First-principles data

According to r2SCAN, AuCr2HS4 in P-6m2, no. 187 has an absolute value of eQV_zz/h at the hydrogen nucleus of 0.028 MHz and a highest zero-field quadrupole resonance frequency of the H nuclei of 0.021 MHz.

At the r2SCAN level, La2ScGe2 in P4/mbm, no. 127 shows an absolute value of eQV_zz/h at the scandium nucleus of 16.6 MHz, a highest zero-field quadrupole resonance frequency of the Sc nuclei of 3.55 MHz, a germanium electric field gradient (V_zz) of 10.0 ×10²¹ V/m², a Ge quadrupolar asymmetry parameter η_Q of 0.35, an absolute value of eQV_zz/h at the germanium nucleus of 47.5 MHz and a highest zero-field quadrupole resonance frequency of the Ge nuclei of 7.84 MHz.

According to r2SCAN, SrRh2InGe in P4/nmm has an absolute value of eQV_zz/h at the indium nucleus of 66.1 MHz, a highest zero-field quadrupole resonance frequency of the In nuclei of 11.0 MHz, a germanium electric field gradient (V_zz) of -6.18 ×10²¹ V/m², a Ge quadrupolar asymmetry parameter η_Q of 0.00, an absolute value of eQV_zz/h at the germanium nucleus of 29.3 MHz and a highest zero-field quadrupole resonance frequency of the Ge nuclei of 4.88 MHz.

At the r2SCAN level, Cs2KRh(CN)6 in P21/c shows an absolute value of eQV_zz/h at the potassium nucleus of 0.679 MHz, a highest zero-field quadrupole resonance frequency of the K nuclei of 0.389 MHz, a rhodium electric field gradient (V_zz) of -0.54 ×10²¹ V/m² and a Rh quadrupolar asymmetry parameter η_Q of 0.46.

According to r2SCAN, Rb3Pb2PaO6 in P-3m1, no. 164 has an absolute value of eQV_zz/h at the oxygen nucleus of 3.32 MHz and a highest zero-field quadrupole resonance frequency of the O nuclei of 0.995 MHz.

According to r2SCAN+rVV10, ordered Ba0.5Sr0.5Sb in Cm, no. 8 has an absolute value of eQV_zz/h at the strontium nucleus of 18.2 MHz and a highest zero-field quadrupole resonance frequency of the Sr nuclei of 2.98 MHz.

At the r2SCAN level, Sc2TiPtN in P4/mmm, no. 123 shows an absolute value of eQV_zz/h at the titanium nucleus of 74.2 MHz, a highest zero-field quadrupole resonance frequency of the Ti nuclei of 15.9 MHz, a nitrogen electric field gradient (V_zz) of -1.60 ×10²¹ V/m², a N quadrupolar asymmetry parameter η_Q of 0.01, an absolute value of eQV_zz/h at the nitrogen nucleus of 0.792 MHz and a highest zero-field quadrupole resonance frequency of the N nuclei of 0.596 MHz.

At the r2SCAN level, CaMgOS in Pca2_1, no. 29 shows an absolute value of eQV_zz/h at the magnesium nucleus of 13.1 MHz, a highest zero-field quadrupole resonance frequency of the Mg nuclei of 3.92 MHz, an oxygen electric field gradient (V_zz) of 1.03 ×10²¹ V/m², an O quadrupolar asymmetry parameter η_Q of 0.70, an absolute value of eQV_zz/h at the oxygen nucleus of 0.635 MHz and a highest zero-field quadrupole resonance frequency of the O nuclei of 0.177 MHz.

According to r2SCAN, Zr5ZnSb2 in I4/mcm, no. 140 has an absolute value of eQV_zz/h at the antimony nucleus of 159 MHz and a highest zero-field quadrupole resonance frequency of the Sb nuclei of 42.6 MHz.

At the r2SCAN+rVV10 level, GeOF2 in C2/m, no. 12 shows an absolute value of eQV_zz/h at the oxygen nucleus of 8.12 MHz and a highest zero-field quadrupole resonance frequency of the O nuclei of 2.20 MHz.

At the r2SCAN level, SrIn4Sn4 in P4_2/nmc, no. 137 shows an absolute value of eQV_zz/h at the indium nucleus of 128 MHz, a highest zero-field quadrupole resonance frequency of the In nuclei of 20.2 MHz, a tin electric field gradient (V_zz) of -9.26 ×10²¹ V/m² and a Sn quadrupolar asymmetry parameter η_Q of 0.75.

At the r2SCAN level, Ti5In2Bi in I4/mmm, no. 139 shows an absolute value of eQV_zz/h at the bismuth nucleus of 16.3 MHz and a highest zero-field quadrupole resonance frequency of the Bi nuclei of 2.70 MHz.

According to r2SCAN, TaVMo2B4 in Amm2, no. 38 has an absolute value of eQV_zz/h at the vanadium nucleus of 0.683 MHz, a highest zero-field quadrupole resonance frequency of the V nuclei of 0.145 MHz, a molybdenum electric field gradient (V_zz) of -2.95 ×10²¹ V/m², a Mo quadrupolar asymmetry parameter η_Q of 0.95, an absolute value of eQV_zz/h at the molybdenum nucleus of 1.57 MHz and a highest zero-field quadrupole resonance frequency of the Mo nuclei of 0.418 MHz.

At the r2SCAN level, ScZn4Ga2 in Cmmm shows an absolute value of eQV_zz/h at the gallium nucleus of 3.34 MHz and a highest zero-field quadrupole resonance frequency of the Ga nuclei of 1.92 MHz.

At the r2SCAN level, anatase-type ZrO2 shows an absolute value of eQV_zz/h at the oxygen nucleus of 0.245 MHz and a highest zero-field quadrupole resonance frequency of the O nuclei of 0.067 MHz.

According to r2SCAN, La8Cu2Zn in C2/m has an absolute value of eQV_zz/h at the zinc nucleus of 4.91 MHz and a highest zero-field quadrupole resonance frequency of the Zn nuclei of 1.47 MHz.